Formula; Symmetry; Theory; Bulk modulus B [GPa]
Ta4CuAu2; Cmmm; HSE06; 209
hexagonal AgAlTi; P6_3/mmc; PBEsol; 123
cubic MgNZr3; Pm-3m; PET-OMAD-S (machine-learned potential); 124
hexagonal Co2In3Nb3; P-62m; PBEsol; 158